Calculated properties

Q: What does GGA-PBE give for neutral Ge_Si (next to 4 C) in trigonal Ge2SiC (P3m1) (supercell size: 32 atoms, reference: pure elements) (remark: doubtful: it includes the strain energy of another functional's geometry)?
A: The energy of formation is 0.66 eV.

Q: What does RPBE give for a neutral H interstitial in CoNiSi4 (P4/mmm) (24-atom cell, from the pure elements) (remark: doubtful: it includes the strain energy of another functional's geometry)?
A: The energy of formation is 1.35 eV.

Task: estimate the GGA-PBE result for neutral Li_Ti (site 2 of 2) in rhombohedral LiSbTi2S6 (R3) (supercell size: 30 atoms, reference: pure elements).
Answer: energy of formation 3.29 eV

Q: What does LDA give for neutral Li_i in trigonal Hf2S2SeTe (P3m1) (supercell size: 24 atoms, reference: pure elements) (remark: doubtful: it includes the strain energy of another functional's geometry)?
A: The energy of formation is -1.50 eV.

Q: What does LDA give for neutral Bi_Sb in rhombohedral La2SbBi (R-3m) (supercell size: 28 atoms, reference: pure elements) (remark: doubtful: it includes the strain energy of another functional's geometry)?
A: The energy of formation is 0.31 eV.

Task: estimate the PET-OMat-S (machine-learned potential) result for neutral C_i in cubic Zn2La (Fd-3m) (24-atom simulation cell, Zn-rich chemical potentials) (remark: doubtful).
Answer: energy of formation 2.15 eV

Task: estimate the LDA result for a neutral Se vacancy in Bi2O2Se (I4/mmm) (25-atom cell, from the pure elements) (remark: doubtful: it includes the strain energy of another functional's geometry).
Answer: energy of formation 2.87 eV

Task: estimate the PET-OMat-S (machine-learned potential) result for neutral B_i in hexagonal ordered Ta0.5Nb0.5C (P-6m2) (supercell size: 48 atoms, reference: pure elements).
Answer: energy of formation 2.25 eV